Simulation summary

| compound | method | remark | energy per atom to add monolayer 1 from the unstrained bulk metal (negative if it wets) [eV] | energy per atom to add monolayer 2 from the unstrained bulk metal [eV] | energy per atom to add monolayer 3 from the unstrained bulk metal [eV] | change in surface energy from the first monolayer, against the bulk metal [J/m²] | binding energy per atom of the first monolayer against free atoms (positive if bound) [eV] | energy per atom to bury the first monolayer under the substrate's top layer [eV] |
|---|---|---|---|---|---|---|---|---|
| Zr on V(100) in pseudomorphic registry | GGA-PBEsol | the same calculation in r2SCAN+rVV10 missed its lab check on wetting | -0.45 | 0.30 | -0.13 | -0.83 | 7.24 | 1.36 |